Formula; Space group; Case; Theory; Remark; Result
TiNb3C2P2; P3m1; (11-20) surface, d_slab = 8.1 Å; DFT (PBEsol); -; computed bandgap 0.00 eV
YScCS; P63mc; (11-20) surface, d_slab = 8.9 Å; optPBE-vdW; doubtful: it includes the strain energy of another functional's geometry; surface energy σ 1.67 J m⁻²